r2SCAN with HSE06 band edges predicts that Zn on Cu's site in Cu3N (Pm-3m) (in equilibrium with the phases into which the crystal would decompose) has a formation energy at the VBM for charge state +1 of -0.10 eV, a formation energy at the VBM for charge state 0 of 0.75 eV and a formation energy at the VBM for charge state -1 of 1.99 eV.
r2SCAN with HSE06 band edges predicts that an O vacancy in ordered Sr<sub>0.75</sub>Ca<sub>0.25</sub>HfO<sub>3</sub> (Pm) (1b site (0.07, 0.5, 0.51), under growth conditions most favorable to the defect) (remark: further charges may be stable) has a formation energy at the VBM for charge state +2 of -6.87 eV, a formation energy at the VBM for charge state +1 of -3.29 eV and a formation energy at the VBM for charge state 0 of 1.25 eV.